DFT results

According to r2SCAN ΔSCF on r2SCAN+rVV10 geometries, an N atom (bonded to O and Co, and to Ir of the surface) of intact adsorbed Co(CO)3(NO) on Ir(111)-(2×2) with 0.25 ML of O in fcc sites (adsorbate coverage of 0.98 per nm²) (remark: not checked against measurements; partly dissociated, with a bond stretched by over 18%; at best metastable, as a reacted form is lower) has a N 1s BE shift (adsorbate-free surface WF added, ref. N bound to O and Co in Co(CO)3(NO) gas) of -2.95 eV, an initial-state part of the N 1s shift (relative to N bonded to O and Co in gaseous Co(CO)3(NO), after adding the adsorbate-free surface's work function) of 0.30 eV and a final-state (screening) part of the N 1s shift (relative to N bonded to O and Co in gaseous Co(CO)3(NO), after adding the adsorbate-free surface's work function) of -3.25 eV.